{"compound": "clean (111) surface of rhodium", "system": "C atom (in C2H6N; bonded to 3 H and N; one of 2 alike) of the adsorbed product of the step Hf(NMe2)4 → Hf(NMe2)3* + NMe2*, adsorbed at an areal density of 1.01/nm²", "method": "r2SCAN ΔSCF on r2SCAN+rVV10 geometries", "remark": "not checked against measurements; the product may have lower forms", "C 1s core-level shift relative to C bonded to 3 H and N in gas-phase Hf(NMe2)4 (adsorbate-free surface's work function added) [eV]": -0.68, "C 1s BE shift (initial-state only, adsorbate-free surface WF added, vs. C bound to 3 H and N in Hf(NMe2)4 gas) [eV]": 1.80, "final-state (screening) part of the C 1s shift (relative to C bonded to 3 H and N in gaseous Hf(NMe2)4, after adding the adsorbate-free surface's work function) [eV]": -2.48}